DFT results

Within DFT-PBEsol, potassium tribromide (KBr3) (#166) is found to have a formation energy from the elements of -1.05 eV atom⁻¹.

AgLaMgCa (#99) was studied in PET-OMat-S (machine-learned potential), where its formation energy from the elements equals -0.19 eV atom⁻¹.

Mg3Pt2Au (P4/mmm) was studied in DFT-PBEsol, where its formation energy from the elements equals -0.74 eV atom⁻¹.

Ag2BeGeTe4 (#121) was studied in r2SCAN+rVV10 (remark: doubtful: it includes the strain energy of another functional's geometry), where its formation energy from the elements equals -0.11 eV atom⁻¹.

Within DFT-r2SCAN, GaAgAuPd (#119) is found to have a formation energy from the elements of -0.22 eV atom⁻¹.

costibite cobalt antimony sulfide (#31) was studied in TM, where its formation energy from the elements equals -0.46 eV atom⁻¹.

Within DFT-PBEsol, PbThRbCsS4 (#10) is found to have a formation energy from the elements of -1.43 eV atom⁻¹.

TaW5N6 (#156) was studied in DFT-HSE06, where its formation energy from the elements equals -0.05 eV atom⁻¹.

chalcopyrite-type zinc silicon phosphide was studied in DFT-PBEsol, where its formation energy from the elements equals -0.31 eV atom⁻¹. When it is measured, the formation enthalpy is -123.9 kJ/mol.

InAl5SbAs5 (#8) was studied in DFT-r2SCAN, where its formation energy from the elements equals -0.26 eV atom⁻¹.

PbLiNa2 (#216) was studied in r2SCAN+rVV10, where its formation energy from the elements equals -0.22 eV atom⁻¹.

Within DFT-r2SCAN, GaSc2Y3N6 (#123) is found to have a formation energy from the elements of -1.59 eV atom⁻¹.

SnCu2MgSSe3 (#8) was studied in DFT-PBEsol, where its formation energy from the elements equals -0.52 eV atom⁻¹.

Within vdW-DF3-opt2, AlInScZr (#139) is found to have a formation energy from the elements of -0.42 eV atom⁻¹.

BaRaTe6 (P-4) was studied in DFT-PBEsol, where its formation energy from the elements equals -0.89 eV atom⁻¹.

Zn3MgCd2Te6 (#1) was studied in DFT-PBEsol, where its formation energy from the elements equals -0.46 eV atom⁻¹.